Calculated properties

Crystal & Theory & Remark & log10 k$_{f}$(200 °C) in s⁻¹ & log10 k$_{f}$(300 °C) in s⁻¹ & log10 k$_{f}$(400 °C) in s⁻¹ & Common logarithm of the rate constant of the back reaction in s⁻¹ per site, at 300 °C and unit coverages & log10 of the reaction probability per incident gas molecule at 300 °C \\
\hline
cyclo[C(CHCH$_{3}$)CHCHCHCH]* + * → cyclo[C(CHCH$_{2}$)CHCHCHCH]* + H* over Mo(110) & harmonic transition-state theory on rev-vdW-DF2 & this method missed its lab check on barriers & 10.6 & 11.0 & 11.3 & 3.7 & 0.0 \\
cyclo[C(C(CH$_{3}$)$_{2}$)CHCHC(CH$_{2}$)CHCH](ads) → cyclo[C(C(CH$_{2}$)(CH$_{3}$))CHCHC(CH$_{2}$)CHCH](ads) + H(ads) on Ru(0001) & harmonic transition-state theory on optB88-vdW//rev-vdW-DF2 & the same calculation in rev-vdW-DF2 missed its lab check on barriers & 8.1 & 9.0 & 9.7 & 5.0 & 0.0 \\